A P–Y defect pair (P_Si–Y_Hf) in zircon-type HfSiO4 (charge +1, spin 1/2, about Cs symmetry, nucleus: O with 1 Si at 1.60 Å and 2 Hf at 2.13 to 2.29 Å, 2.67 Å from the atom with the most spin, mean of 2 alike) was studied in HSE06 (remark: the sign means little, as η is near 1), where its e²qQ/h for ¹⁷O equals 2.44 MHz and its asymmetry parameter of the electric-field-gradient (EFG) tensor equals 0.96. Within DD-PBE0 on HSE06 geometries, Au incorporated on the Al sublattice (Au_Al) in α-Al2O3 (charge -1, spin 1/2, about C1 symmetry, nucleus: O with 3 Al at 1.80 to 1.94 Å and 1 Au at 2.05 Å, 2.05 Å from the atom with the most spin) (remark: the sign means little, as η is near 1) is found to have an e²qQ/h for ¹⁷O of 2.73 MHz. Within r²SCAN on HSE06 geometries, Al on Hf's site next to Y on Hf's site in monoclinic HfO2 [P21/c] (charge -1, spin 1/2, about C1 symmetry, nucleus: O with 3 Hf at 2.10 to 2.15 Å and 1 O at 2.17 Å, 2.17 Å from the atom with the most spin) (remark: this charge is never the stable one) is found to have an e²qQ/h for ¹⁷O of -5.86 MHz and a spin-up minus spin-down electron count in the atom's Voronoi cell of 0.425 electrons. F on O's site next to interstitial H in MgO [Fm-3m] (charge +1, spin 1/2, about C3v symmetry, nucleus: O with 1 H at 1.92 Å and 6 Mg at 2.08 to 2.16 Å, 1.92 Å from the atom with the most spin, mean of 3 alike) was studied in r²SCAN on HSE06 geometries (remark: this charge is never the stable one), where its e²qQ/h for ¹⁷O equals -1.06 MHz and its spin-up minus spin-down electron count in the atom's Voronoi cell equals 0.134 electrons. Within r²SCAN on HSE06 geometries, Mo incorporated on the Zr sublattice (Mo_Zr) in monoclinic ZrO2 [P21/c] (charge -1, spin 3/2, about C1 symmetry, nucleus: O with 3 Zr at 2.14 to 2.25 Å and 1 Mo at 2.16 Å, 2.16 Å from the atom with the most spin) is found to have an e²qQ/h for ¹⁷O of -1.58 MHz and a spin-up minus spin-down electron count in the atom's Voronoi cell of 0.060 electrons. A Ga–N defect pair (Ga_Hf–N_O) in ordered Hf0.5Zr0.5O2 [Pc] (polar orthorhombic phase, Hf and Zr in alternate (001) planes, charge +3, spin 1/2, on the O site with 1 Hf and 2 Zr at a mean 2.11 Å, about C1 symmetry, nucleus: O with 2 Zr at 2.05 to 2.17 Å and 1 Hf at 2.12 Å, 3.92 Å from the atom with the most spin) was studied in r²SCAN on HSE06 geometries, where its e²qQ/h for ¹⁷O equals 1.98 MHz and its spin-up minus spin-down electron count in the atom's Voronoi cell equals 0.006 electrons. Within r²SCAN on HSE06 geometries, an As–Zr defect pair (As_Si–Zr_Si) in α-quartz SiO2 (charge 0, spin 1/2, about C1 symmetry, nucleus: O with 1 As at 1.72 Å and 1 Zr at 1.98 Å, 1.72 Å from the atom with the most spin) (remark: this charge is never the stable one) is found to have an e²qQ/h for ¹⁷O of -6.20 MHz and a spin-up minus spin-down electron count in the atom's Voronoi cell of 0.025 electrons. Fe incorporated on the Ge sublattice (Fe_Ge) in rutile GeO2 [P42/mnm] (charge 0, spin 1, about D2h symmetry, nucleus: O with 3 Ge at 1.87 to 1.91 Å, 3.45 Å from the atom with the most spin, mean of 4 alike) was studied in r²SCAN on HSE06 geometries, where its e²qQ/h for ¹⁷O equals 7.77 MHz and its spin-up minus spin-down electron count in the atom's Voronoi cell equals 0.002 electrons.